BaPtSb (space group I4$_1$md, No. 109), (110) surface plane
functional: r²SCAN
surface energy σ: 0.6 J m⁻²

NiGaSb (space group F$\bar{4}$3m, No. 216), (110) surface plane, spin polarisation off
functional: r²SCAN
surface energy σ: 0.7 J m⁻²

Y$_4$O$_3$(O$_2$)$_3$ (space group C2/m, No. 12), (001) surface plane
functional: r2SCAN+rVV10
surface energy σ: 0.7 J m⁻²

beryllium telluride (space group P4$_2$/mnm, No. 136), (210) surface plane
functional: r2SCAN+rVV10
surface energy σ: 0.5 J m⁻²

Ba$_{24}$HgHf$_5$O$_{34}$(O$_2$) (space group P1, No. 1), (011) surface plane
functional: r²SCAN
remark: may be polar
surface energy σ: 0.8 J m⁻²

Na$_2$S·5H$_2$O (space group Cmcm, No. 63), (011) surface plane
functional: r2SCAN+rVV10
surface energy σ: 0.4 J m⁻²

MgMo9Zn7Al18Ge (space group P1), (100) surface
functional: r²SCAN
surface energy σ: 1.5 J m⁻²

CaBe2Te2 (space group R-3m), (10-17) surface
functional: r2SCAN+rVV10
surface energy σ: 0.6 J m⁻²

double perovskite Pb$_2$MgTeO$_6$ (space group R$\bar{3}$, No. 148), (01$\bar{1}$5) surface plane
functional: r2SCAN+rVV10
surface energy σ: 1.2 J m⁻²

BiV$_3$O$_9$ (space group C222$_1$, No. 20), (110) surface plane
functional: r²SCAN
surface energy σ: 0.2 J m⁻²

Hf$_5$Sb$_3$ (space group I4/mcm, No. 140), (101) surface plane
functional: r²SCAN
surface energy σ: 1.0 J m⁻²

ZrTaC$_2$ (space group R$\bar{3}$m, No. 166), (10$\bar{1}$4) surface plane
functional: LDA
surface energy σ: 1.9 J m⁻²

Ti3P-type Nb$_3$Si (space group P4$_2$/n, No. 86), (130) surface plane
functional: r²SCAN
surface energy σ: 2.5 J m⁻²

Na$_2$ZrSnS$_4$ (space group P2/c, No. 13), (121) surface plane
functional: r2SCAN+rVV10
surface energy σ: 0.4 J m⁻²

LiBa24Sb6I29 (space group C2/m), (201) surface
functional: r²SCAN
surface energy σ: 0.1 J m⁻²

Na$_3$AuO$_3$ (space group P4$_2$/mnm, No. 136), (001) surface plane
functional: r²SCAN
surface energy σ: 0.6 J m⁻²

ordered CdGe$_{0.5}$Si$_{0.5}$As$_2$ (space group I$\bar{4}$, No. 82), (114) surface plane
functional: r2SCAN+rVV10
surface energy σ: 0.8 J m⁻²

Pt14AlGe (space group P4/mmm), (101) surface
functional: r²SCAN
surface energy σ: 1.6 J m⁻²

K4SnSe4 (space group P-421c), (101) surface
functional: r2SCAN+rVV10
surface energy σ: 0.3 J m⁻²

Be$_2$Ga$_2$Al$_4$O$_{11}$ (space group C2/c, No. 15), (112) surface plane
functional: r²SCAN
surface energy σ: 1.8 J m⁻²

CeZnV$_2$O$_8$ (space group C2/m, No. 12), (10$\bar{1}$) surface plane
functional: r²SCAN
surface energy σ: 0.4 J m⁻²

OsNb$_8$Mo$_3$O$_{32}$ (space group P1, No. 1), (010) surface plane
functional: r²SCAN
remark: may be polar
surface energy σ: 0.6 J m⁻²

PaTa (space group P4/nmm, No. 129), (101) surface plane
functional: r²SCAN
surface energy σ: 1.9 J m⁻²

Sr3MgZrO6 (space group R-3c), (11-20) surface
functional: r²SCAN
surface energy σ: 1.0 J m⁻²

Cd$_3$TeSe$_2$ (space group P3m1, No. 156), (01$\bar{1}$4) surface plane
functional: r2SCAN+rVV10
surface energy σ: 0.4 J m⁻²

Co2NaO4(10-17) (space group R-3m)
functional: r²SCAN
surface energy σ: 0.9 J m⁻²

Ti$_3$W$_{10}$C$_{13}$ (space group P6$_3$/mmc, No. 194), (0001) surface plane
functional: r²SCAN
surface energy σ: 4.2 J m⁻²

Pd$_3$Au$_3$Zn$_2$Al$_4$ (space group P1, No. 1), (10$\bar{2}$) surface plane
functional: r²SCAN
surface energy σ: 1.2 J m⁻²

zinc silicon phosphide (space group Pna2$_1$, No. 33), (110) surface plane
functional: r²SCAN
remark: may be polar
surface energy σ: 0.9 J m⁻²

Hf$_2$C (space group R$\bar{3}$m, No. 166), (10$\bar{1}$4) surface plane
functional: r²SCAN
surface energy σ: 2.0 J m⁻²

cubic double perovskite Ba$_2$CaMoO$_6$, (100) surface plane
functional: r²SCAN
surface energy σ: 1.0 J m⁻²

InSbSe (space group P3m1, No. 156), (10$\bar{1}$3) surface plane
functional: r²SCAN
remark: may be polar
surface energy σ: 0.5 J m⁻²